DFT results

tetragonal As2O2Te in I4/mmm, no. 139 by PBEsol => lowest optical phonon at the zone centre (negative if imaginary) -192.3 cm⁻¹
Ca2MgO3 in P-3m1 by PBEsol+D3(BJ) => lowest optical phonon at the zone centre (negative if imaginary) 175.4 cm⁻¹
orthorhombic cobalt monosilicide in Pnma, no. 62, +2.4% biaxial strain in (001), no Poisson relaxation by GFN1-xTB (tight binding) (remark: doubtful: it relaxed to a cell whose proportions differ from the given one's by over 8%) => energy relative to the unstrained cell 16.13 meV/atom, mean in-plane stress, positive in tension 7.638 GPa
tetragonal AuPd2Zn in P4/mmm, no. 123 by r²SCAN (remark: doubtful) => mean Fermi velocity 6.133 10⁵ m/s
trigonal TiNb2RuN4 in P-3m1, no. 164 by PBEsol => lowest optical phonon at the zone centre (negative if imaginary) 124.8 cm⁻¹, resistivity from phonons at 300 K (in the basal plane) 68.99 μΩ cm, resistivity from phonons at 300 K (along c) 316.5 μΩ cm, electron-phonon coupling constant λ 1.007, electrons' mean free path at 300 K 1.600 nm
triclinic CuC2N2S2 in P-1, no. 2 by rVV10 (remark: not the ground state; without LO-TO splitting) => highest zone-center phonon frequency 2091 cm⁻¹
MgZn2O3 in P3m1, +2% biaxial strain in the (0001) plane by r²SCAN => volume 12.1 Å³ per atom
orthorhombic HfZr2WN4 in Pmm2, no. 25 by PBEsol => bulk modulus 297 GPa
orthorhombic SnPbGe2 in Pmc21, no. 26 by r²SCAN => bulk modulus 48 GPa
rhombohedral Mg3ZnSi2O8 in R-3m, no. 166 by rigid-ion Morse (force field) (remark: without LO-TO splitting) => highest zone-center phonon frequency 883 cm⁻¹
cubic DyCu4In in F-43m, no. 216 by BEEF-vdW => volume 16.6 Å³ per atom
rhombohedral Bi3AsSe6 in R3m, no. 160 by r2SCAN+rVV10 => theoretical smallest direct gap 0.347 eV